When N on O's site in amorphous InGaZnO4 (cooled at 270 K/ps) (charge 0, with N bonded to Ga at 1.92 Å, Zn at 2.01 Å, Zn at 2.02 Å, In at 2.25 Å) is calculated with r²SCAN (remark: a learned potential made the glass), the Bader charge of that N is -1.20 e.